## B2 MnRh, neutral Mn vacancy, Mn-rich limit, 32-atom supercell
PET-OMat-S (machine-learned potential) results
energy of formation: 2.11 eV

## BaCo$_{6}$As$_{4}$ in I4/mmm, no. 139
PBEsol results
bulk modulus B: 123 GPa

## InAlBP$_{3}$ in P3m1, no. 156, (11-20) slab, slab thickness = 7.4 Å
r²SCAN+D4 results
calculated minimum direct band gap: 1.206 eV

## h-barium titanate, P dopant on an O site (site 1 of 2), 1 of 18 replaced
PBEsol results
remark: doubtful
net spin magnetic moment per cell: 0.200 μ_B
max. atomic spin moment m$_{s}$: 0.088 μ_B

## InSnBr$_{3}$ in R-3, no. 148, (11-20) slab, slab thickness = 7.8 Å
WC results
remark: doubtful: it includes the strain energy of another functional's geometry
surface formation energy: 0.17 J/m^2

## InAl$_{2}$As$_{3}$ in Pmn2$_{1}$, no. 31, (100) slab, slab thickness = 6.2 Å
MS0 results
ionization potential (IP): 5.49 eV

## Hf2SnSe6, neutral Se vacancy in a sheet, 36-atom cell, from the pure elements
PET-OMAD-S+D3(BJ) (machine-learned potential) results
energy of formation: 1.44 eV

## AuIn$_{4}$Sb in R-3m, no. 166
PET-MAD-S 1.6 (machine-learned potential) results
remark: without LO-TO splitting
highest Γ-point phonon frequency: 131 cm⁻¹

## SbTeCl in P3m1, no. 156
HISS+SOC results
calculated minimum direct band gap: 1.444 eV

## Ca2AlO4 in I4/mmm, neutral Al vacancy, 35-atom cell
PBEsol results
D(E) averaged from about 0.4 eV below to about 0.4 eV above E$_{F}$: 0.855 states/eV per atom

## La$_{2}$Pd$_{4}$As$_{3}$Te in C222, no. 21
HSE06 results
D(E) averaged from about 0.4 eV below to about 0.4 eV above E$_{F}$: 0.373 states/eV per atom

## WMo$_{3}$P$_{6}$As$_{2}$ in Cm, no. 8
SOGGA results
D(E) averaged from about 0.4 eV below to about 0.4 eV above E$_{F}$: 0.203 states/eV per atom

## Mn$_{4}$GaC$_{2}$As in P-6m2, no. 187, (11-20) slab, slab thickness = 7.3 Å
PBEsol results
D(E) averaged from about 0.2 eV below to about 0.2 eV above E$_{F}$: 0.672 states/eV per atom
near-E$_{F}$ spin polarization: -31.77 %
max. atomic spin moment m$_{s}$: 2.098 μ_B

## Cs2CaZn2S4 in C2/m
PET-OMAD-S+D3(BJ) (machine-learned potential) results
bulk modulus B: 38 GPa

## Fe3ZnAl4 in P4/mmm, neutral Zn-on-Fe antisite (site 2 of 3), 32-atom cell
r2SCAN results
remark: doubtful: the result may have an error that comes from the set-up or the analysis
average outward displacement of the defect's nearest neighbors: 0.057 angstrom

## Ca$_{2}$Zn$_{3}$Al in Cm, no. 8, (010) slab, slab thickness = 4.5 Å
HSE06 results
electron work function: 3.12 eV